Simulation summary

We ran hybrid DFT (HSE06) on Pd2 Rh1 Sc1 [#123] and found that its heat of formation is -0.9 eV/atom. When Ge1 Ni1 Sr2 [#160] is calculated with hybrid DFT (HSE06) (remark: doubtful: it includes the strain energy of another functional's geometry), the heat of formation is -0.4 eV/atom. When Ga1 Mg6 N1 Tl1 [#216] is calculated with PET-OMat-S (machine-learned potential), the heat of formation is -0.3 eV/atom. As measured, Ge1 O2 (phase not stated) has a formation enthalpy of -1.86 eV/atom (298 K). We ran RPA@r2SCAN on Ge1 O2 [#12] and found that its heat of formation is -1.8 eV/atom. When Au1 Ru2 Y3 [#123] is calculated with DFT (LDA), the heat of formation is -0.5 eV/atom. When Be1 Te1 [#216] is calculated with r2SCAN+rVV10, the heat of formation is -0.5 eV/atom. Experiment gives TaAl3 (I4/mmm) a formation enthalpy of -26.1 kcal/mol (298 K). When L12 TaAl3 is calculated with RPA@r2SCAN, the heat of formation is -0.2 eV/atom. We ran hybrid DFT (HSE06) on Ir1 O4 Ru1 [#65] and found that its heat of formation is -0.9 eV/atom.